1. VPt2S6 [R-3], spins alternating (10-11) planes: rVV10 (remark: doubtful: the cells may differ in a second way, such as a distortion that only some of them made, so their differences needn't come from the stated change) relative energy vs. FM start 28.40 meV per V atom
2. PbCO<sub>3</sub> [Pmmn, No. 59]: r²SCAN+rVV10 ΔE<sub>f</sub> -1.49 eV/atom [experiment: PbCO3 (orthorhombic, Pnma): formation enthalpy = -703 kJ/mol]